First-principles data

Calculations on Zn₅SbO₇F (space group Cm, monoclinic) with HSE06 yield a net spin moment of 0.0 μB per atom.
Calculations on Be2SiC2 (space group P-4m2) with r2SCAN+rVV10 yield a net spin moment of 0.0 μB per atom.
With r2SCANh, we obtain for LiAcMg₇Zn₁₅N₁₆ (space group P3m1, trigonal) a net spin moment of 0.0 μB per atom.
With r2SCAN+rVV10, we obtain for In₈As₇P (space group F4̄3m, cubic) a net spin moment of 0.0 μB per atom.
With r2SCAN+rVV10, we obtain for LaCu3 (space group R-3m) a net spin moment of 0.0 μB per atom.
Calculations on PbAlSbO6 (space group P312) with r2SCAN+rVV10 yield a net spin moment of 0.0 μB per atom.
Calculations on Lu₃V₇SbSiO₂₄ (space group P1, triclinic) with HSE06 yield a net spin moment of 0.0 μB per atom.
Calculations on La₂GdHfO₅N (space group Cmc2₁, orthorhombic) with r2SCAN yield a net spin moment of 0.0 μB per atom.
Calculations on K₂TaNbO₆ (space group P4mm, tetragonal) with HSE06 yield a net spin moment of 0.0 μB per atom.
Calculations on PbCdTeO₆ (space group P312, trigonal) with r2SCAN yield a net spin moment of 0.0 μB per atom.
With r2SCAN, we obtain for BaMg₂₇B₄₈ (space group P6̄2m, hexagonal) a net spin moment of 0.0 μB per atom.
Calculations on Ir3AuSn4 (space group Pmn21) with r2SCAN yield a net spin moment of 0.0 μB per atom.
With r2SCAN, we obtain for NiCu₂In₅Sn (space group P4/mbm, tetragonal) a net spin moment of 0.0 μB per atom.
With r2SCAN+U, we obtain for CaNiO₃ (space group P6₃22, hexagonal) a net spin moment of 0.0 μB per atom.
With PBEsol, we obtain for Pt₃PbSn₅ (space group Imm2, orthorhombic) a net spin moment of 0.0 μB per atom.
With r2SCAN+rVV10, we obtain for Ba₂Cu (space group P3̄m1, trigonal) a net spin moment of 0.0 μB per atom.
Calculations on Pd₃Bi₂Te₂ (space group P3m1, trigonal) with vdW-DF-cx yield a net spin moment of 0.0 μB per atom.
Calculations on ZnBeF₄ (space group I4₁/amd, tetragonal) with PBE0 yield a net spin moment of 0.0 μB per atom.
Calculations on Pb₂Sb₃O₉Cl (space group R3̄, rhombohedral) with HSE06+D3 yield a net spin moment of 0.0 μB per atom.
With r2SCAN, we obtain for Li₃Ta₈Ir₈Al₃Sn₃Ge₂ (space group R3m, rhombohedral) a net spin moment of 0.0 μB per atom.
Calculations on ScHfFeCoSi₂ (space group Pmn2₁, orthorhombic) with r2SCAN yield a net spin moment of 0.0 μB per atom.
Calculations on Mg2ZnB30C6N24 (space group P-3) with r2SCAN yield a net spin moment of 0.0 μB per atom.
With r2SCAN, we obtain for IrPbSnGe (space group P2₁/c, monoclinic) a net spin moment of 0.0 μB per atom.
Calculations on Li17Zr9N17 (space group P3m1) with r2SCANh yield a net spin moment of 0.0 μB per atom.
Calculations on SiSe (space group Cmc21) with r2SCAN+rVV10 yield a net spin moment of 0.0 μB per atom.
With r2SCAN+D4, we obtain for W₁₂Te₂Se₁₁S₁₁ (space group P31m, trigonal) a net spin moment of 0.0 μB per atom.
With r2SCAN, we obtain for La₁₂AlGe₈Si₃ (space group Amm2, orthorhombic) a net spin moment of 0.0 μB per atom.
With LDA, we obtain for Nb₄SiSb₄ (space group I4/m, tetragonal) a net spin moment of 0.0 μB per atom.
Calculations on Fe₁₃Ti₇O₃₀ (space group P1, triclinic) with r2SCAN+U yield a net spin moment of 0.1 μB per atom.
Calculations on Al₂Hf₅N₃ (space group R3̄m, rhombohedral) with r2SCAN yield a net spin moment of 0.0 μB per atom.
Calculations on BeAs₂O₆ (space group C2, monoclinic) with HSE06 yield a net spin moment of 0.0 μB per atom.
With r2SCAN+rVV10, we obtain for Li₂ZnGeSe₂S₂ (space group Pmn2₁, orthorhombic) a net spin moment of 0.0 μB per atom.